Calculated properties

One impact of a neutral 6.8 eV Xe atom on bare Pt(111) slab (incident angle 45° (0° = normal), undeflected path 0.88 Å from one Pt and 1.29 Å from a second, both in the topmost layer, sample at 0 K) was studied in PBEsol molecular dynamics (remark: not checked against measurements; one trajectory, not a mean), where its greatest depth of the Xe (below the host's highest atom, negative above it) equals -1.81 Å and its greatest recoil energy of any of the slab's atoms equals 2.35 eV.